compound	symmetry	case	functional	result
tetragonal Ca₂Pd₃NiAs₄	P-4m2, #115	neutral Ni on the As site (NiAs) (site 2 of 3), simulation box of 30 atoms	r²SCAN	mean outward shift of the defect site's first shell of neighbours 0.021 Å; largest shift of a host atom 0.463 Å
Sc6SnSe5	C2/m	neutral Se vacancy (site 1 of 3), 36-atom cell	r²SCAN	density of states within about 0.4 eV of the Fermi level 0.534 states/eV per atom